4H-silicon carbide (P6_3mc, no. 186), Ti–Si complex (Ti_Si–Si_C), S = 1/2 defect in 4H, Q = +3, occupying C_k and Si_k, ~Cs symmetry by DD-PBE0 on HSE06 geometries (remark: the ground state is unsure) => sum of C atomic spin populations 0.17 electrons, sum of Si atomic spin populations 0.26 electrons, sum of Ti atomic spin populations 0.57 electrons